magnesium aluminium oxide spinel, vanadium-on-magnesium substitution by r²SCAN with HSE06 band edges => emission width at 300 K (electron capture at charge +2) 0.85 eV
Ir(110)/BiOI monolayer by r²SCAN+rVV10 => change of vacuum level on adding the sheet -0.787 eV
La4Ir in I41/amd by DFT (r2SCAN) => quadrupole coupling size (Ir) 1076 MHz, highest NQR line (Ir) 538 MHz
sodium electro-sodalite (Na₄Al₃Si₃O₁₂) by DFT (r2SCAN) => volume 16 Å³/atom
Ag1 F6 Pd1 Rb2 in Fm3̄m, no. 225 by DFT (r2SCAN) => spin wave stiffness 1700 meV Å², exchange stiffness 4.2 pJ/m
Pd2AuIn2 in P4/mbm, 197Au Mössbauer spectrum by DFT (r2SCAN) => quadrupole splitting (Au) 1.80 mm/s, field gradient Vzz (Au) 16.9 ×10²¹ V/m², field gradient's asymmetry (Au) 0.00
Bi₁₂GeO₂₀(110)/KNdTe₂(101̄4) heterojunction by r²SCAN+rVV10 with HSE06 band edges (remark: 4f levels left out; this method missed its lab check) => conduction offset (film less substrate) -0.58 eV
PbSe(111)/Er₂O₂Se(0001) heterojunction by r²SCAN+rVV10 with HSE06 band edges (remark: 4f levels left out; this method missed its lab check) => conduction offset (film less substrate) -2.04 eV